Simulation summary

PET-MAD-S 1.6 (machine-learned potential) run on C2N3Nb3Ta2 [Amm2], +1% equibiaxial strain in (001) finished: cell volume per atom = 11.3 Å3/atom
DFT-PBE run on GeSc [Cmcm] finished: cell volume per atom = 19.3 Å3/atom